First-principles data

crystal	system	theory	remark	result
an N vacancy near the interface of Si3N4 on the polar faces of GaN	3.9 Å into the GaN from interface 1, the Ga face, (0001), of GaN against Si3N4	TASK	one site in one model; a metastable level in HSE06; the same calculation in HSE06 missed its lab check	(+3/+2) charge transition level above the VBM of GaN 0.04 eV
interstitial O near the interface of Al2O3 on GaN(0001)	2.9 Å into the amorphous Al2O3 from interface 2, the N face, (000-1), of GaN against Al2O3, bonded to 2 Al + 1 O at charge 0, bonded to 4 Al at charge -2	TASK	one site in one model; a metastable level in HSE06; its depth differs with its charge; the same calculation in HSE06 missed its lab check	(0/-1) charge transition level above the VBM of GaN 0.00 eV; (-1/-2) charge transition level above the VBM of GaN 0.18 eV
nitrogen vacancy near the HfO2/GaN(0001) interface	1.5 Å into the GaN from interface 1, the Ga face, (0001), of GaN against HfO2, at a site bonded to 4 Ga	DFT-r2SCAN	one site in one model; one charge is only metastable; not converged with the cell's size; the same calculation in HSE06 missed its lab check	(-1/-2) charge transition level above the VBM of GaN 3.15 eV; (-1/-3) charge transition level above the VBM of GaN 3.15 eV; (-2/-3) charge transition level above the VBM of GaN 3.15 eV
vacant Ga site near the interface of pseudomorphic Al0.25Ga0.75N on GaN(0001)	1.0 Å into the GaN from interface 1, the Ga face, (0001), of GaN against Al0.25Ga0.75N, at a site bonded to 4 N	HISS	one site in one model; a metastable level in HSE06; the defect moves or rebonds away from this site; the same calculation in HSE06 missed its lab check	(+3/+2) charge transition level above the VBM of GaN 1.41 eV
N vacancy near the SiO2/GaN interface, polar faces of GaN	5.9 Å into the GaN from interface 2, the N face, (000-1), of GaN against SiO2, at a site bonded to 4 Ga	DFT-r2SCAN	one site in one model; the same calculation in HSE06 missed its lab check	(+1/0) charge transition level above the VBM of GaN 2.29 eV
oxygen vacancy near the Al2SiO5/GaN(0001) interface	4.0 Å into the amorphous Al2SiO5 from interface 1, the Ga face, (0001), of GaN against Al2SiO5, at a site bonded to 2 Al + 1 Si	TASK	one site in one model; a nearby site is lower; a lower state of another sort isn't counted; includes a wider rearrangement of the stack; a lower structure may be missing; the same calculation in HSE06 missed its lab check	(+2/0) charge transition level above the VBM of GaN 2.34 eV
Al vacancy in the interfacial region of pseudomorphic Al0.5Ga0.5N on GaN(0001)	3.5 Å into the Al0.5Ga0.5N from interface 2, the N face, (000-1), of GaN against Al0.5Ga0.5N, at a site bonded to 4 N	DFT-HSE06	one site in one model; this method missed its lab check	(0/-1) charge transition level above the VBM of GaN 1.25 eV; CTL (0/-1) depth below the GaN CBM 1.96 eV; (0/-1) charge transition level above the VBM of Al0.5Ga0.5N 1.67 eV; CTL (0/-1) depth below the Al0.5Ga0.5N CBM 2.48 eV; (-1/-2) charge transition level above the VBM of GaN 1.70 eV; CTL (-1/-2) depth below the GaN CBM 1.51 eV